Calculated properties

With rev-vdW-DF2, we obtain for HCOOH* → COOH* + H* on Mo(321) precovered with 10.8 F/nm² (periodic surface cell of 1.11 square nanometres) a C-H distance in the transition state (breaking bond) of 1.34 Å, a magnitude of the transition state's imaginary frequency (rigid slab) of 124 cm-1, a net Bader charge on the adsorbate in the transition state of -0.57 e and a zero-point correction to the forward barrier of -0.14 eV.